Computed values

HfZrO<sub>4</sub> (Pc), Fe substituting for Hf, polar orthorhombic phase, Hf and Zr in alternate (001) planes, charge -1, spin 5/2, about C1 symmetry, nucleus: Fe with 6 O at 1.97 to 2.23 Å, part of the defect and with the most spin by PBEsol on HSE06 geometries (remark: transition-metal guests' couplings missed their lab check; the orbital term is left out, and may be large) → isotropic ⁵⁷Fe hyperfine coupling constant A<sub>iso</sub> -16.1 MHz, iron-57 axial hyperfine constant (A∥ − A<sub>iso</sub>)/2 -0.11 MHz
Si, defect pair of a Fe interstitial defect and a H interstitial defect, charge +1, spin 1, about Cs symmetry, nucleus: Fe with 9 Si at 2.30 to 2.83 Å, part of the defect and with the most spin by PBEsol on HSE06 geometries (remark: transition-metal guests' couplings missed their lab check; the orbital term is left out, and may be large) → isotropic ⁵⁷Fe hyperfine coupling constant A<sub>iso</sub> -12.2 MHz, iron-57 axial hyperfine constant (A∥ − A<sub>iso</sub>)/2 -3.24 MHz
4H-SiC, Fe interstitial defect, 4H polytype, charge 0, spin 1, about C3v symmetry, nucleus: Fe with 4 C at 1.83 to 2.05 Å and 6 Si at 2.21 to 2.33 Å, part of the defect and with the most spin by DFT-HSE06 (remark: transition-metal guests' couplings missed their lab check; the orbital term is left out, and may be large) → isotropic ⁵⁷Fe hyperfine coupling constant A<sub>iso</sub> -13.1 MHz, iron-57 axial hyperfine constant (A∥ − A<sub>iso</sub>)/2 3.69 MHz
baddeleyite-type HfO<sub>2</sub>, Fe substituting for Hf, charge 0, spin 2, about C1 symmetry, nucleus: Fe with 6 O at 1.82 to 2.26 Å, part of the defect and with the most spin by DFT-HSE06 (remark: transition-metal guests' couplings missed their lab check; the ground state is unsure; the orbital term is left out, and may be large) → isotropic ⁵⁷Fe hyperfine coupling constant A<sub>iso</sub> -16.5 MHz, iron-57 axial hyperfine constant (A∥ − A<sub>iso</sub>)/2 2.72 MHz
bixbyite In2O3 (Ia-3), Fe on In's site, charge 0, spin 5/2, on the In site with 6 O at a mean 2.19 Å, about C2 symmetry, nucleus: Fe with 6 O at 2.02 to 2.16 Å, part of the defect and with the most spin by PBEsol on HSE06 geometries (remark: transition-metal guests' couplings missed their lab check; the orbital term is left out, and may be large) → isotropic ⁵⁷Fe hyperfine coupling constant A<sub>iso</sub> -16.0 MHz, iron-57 axial hyperfine constant (A∥ − A<sub>iso</sub>)/2 -0.07 MHz
α-quartz SiO<sub>2</sub> (P3<sub>2</sub>21), Fe interstitial defect, charge +2, spin 2, about C1 symmetry, nucleus: Fe with 5 O at 2.00 to 2.31 Å, part of the defect and with the most spin by PBEsol on HSE06 geometries (remark: transition-metal guests' couplings missed their lab check; the orbital term is left out, and may be large) → isotropic ⁵⁷Fe hyperfine coupling constant A<sub>iso</sub> -12.1 MHz, iron-57 axial hyperfine constant (A∥ − A<sub>iso</sub>)/2 4.97 MHz
beta-Si<sub>3</sub>N<sub>4</sub> (P6<sub>3</sub>/m), Fe interstitial defect, charge 0, spin 1, about S6 symmetry, nucleus: Fe with 6 N at 2.47 to 2.48 Å and 6 Si at 2.77 Å, part of the defect and with the most spin by DFT-HSE06 (remark: transition-metal guests' couplings missed their lab check; the orbital term is left out, and may be large) → isotropic ⁵⁷Fe hyperfine coupling constant A<sub>iso</sub> -83.9 MHz, iron-57 axial hyperfine constant (A∥ − A<sub>iso</sub>)/2 -1.21 MHz
monoclinic ZrO<sub>2</sub> (P2<sub>1</sub>/c), Fe substituting for Zr, charge -1, spin 5/2, about C1 symmetry, nucleus: Fe with 6 O at 1.96 to 2.34 Å, part of the defect and with the most spin by PBEsol on HSE06 geometries (remark: transition-metal guests' couplings missed their lab check; the orbital term is left out, and may be large) → isotropic ⁵⁷Fe hyperfine coupling constant A<sub>iso</sub> -16.5 MHz, iron-57 axial hyperfine constant (A∥ − A<sub>iso</sub>)/2 0.06 MHz
rutile TiO2 (P42/mnm), Fe on Ti's site, charge 0, spin 2, about D2h symmetry, nucleus: Fe with 6 O at 1.87 to 2.06 Å, part of the defect and with the most spin by DFT-HSE06 (remark: transition-metal guests' couplings missed their lab check; the orbital term is left out, and may be large) → isotropic ⁵⁷Fe hyperfine coupling constant A<sub>iso</sub> -14.7 MHz, iron-57 axial hyperfine constant (A∥ − A<sub>iso</sub>)/2 3.39 MHz
sapphire (Al<sub>2</sub>O<sub>3</sub>), Fe interstitial defect, charge +1, spin 3/2, about Ci symmetry, nucleus: Fe with 6 O at 2.06 to 2.08 Å and 2 Al at 2.19 Å, part of the defect and with the most spin by DFT-HSE06 (remark: transition-metal guests' couplings missed their lab check; the orbital term is left out, and may be large) → isotropic ⁵⁷Fe hyperfine coupling constant A<sub>iso</sub> -22.4 MHz, iron-57 axial hyperfine constant (A∥ − A<sub>iso</sub>)/2 -5.47 MHz
wurtzite GaN (P63mc), Fe on Ga's site next to interstitial H, charge +1, spin 5/2, about C3v symmetry, nucleus: Fe with 4 N at 1.91 to 2.21 Å, 1 H at 2.04 Å and 3 Ga at 2.65 Å, part of the defect and with the most spin by r2SCAN on HSE06 geometries (remark: transition-metal guests' couplings missed their lab check; the orbital term is left out, and may be large) → isotropic ⁵⁷Fe hyperfine coupling constant A<sub>iso</sub> -2.14 MHz, iron-57 axial hyperfine constant (A∥ − A<sub>iso</sub>)/2 -0.39 MHz
sinoite (Si<sub>2</sub>N<sub>2</sub>O), Fe substituting for Si, charge +1, spin 3/2, about C1 symmetry, nucleus: Fe with 1 O at 1.74 Å and 3 N at 1.79 to 1.80 Å, part of the defect and with the most spin by r2SCAN on HSE06 geometries (remark: transition-metal guests' couplings missed their lab check; the ground state is unsure; the orbital term is left out, and may be large) → isotropic ⁵⁷Fe hyperfine coupling constant A<sub>iso</sub> -10.6 MHz, iron-57 axial hyperfine constant (A∥ − A<sub>iso</sub>)/2 -2.49 MHz
rutile SnO<sub>2</sub>, Fe substituting for Sn, charge 0, spin 2, about D2h symmetry, nucleus: Fe with 6 O at 1.91 to 2.06 Å, part of the defect and with the most spin by DFT-HSE06 (remark: transition-metal guests' couplings missed their lab check; the orbital term is left out, and may be large) → isotropic ⁵⁷Fe hyperfine coupling constant A<sub>iso</sub> -17.3 MHz, iron-57 axial hyperfine constant (A∥ − A<sub>iso</sub>)/2 2.73 MHz
InGaZnO4 (P2/m), Fe on Ga's site, Ga and Zn ordered in rows, charge +1, spin 2, about Cs symmetry, nucleus: Fe with 5 O at 1.81 to 1.98 Å, part of the defect and with the most spin by PBEsol on HSE06 geometries (remark: transition-metal guests' couplings missed their lab check; the orbital term is left out, and may be large) → isotropic ⁵⁷Fe hyperfine coupling constant A<sub>iso</sub> -14.1 MHz, iron-57 axial hyperfine constant (A∥ − A<sub>iso</sub>)/2 -4.09 MHz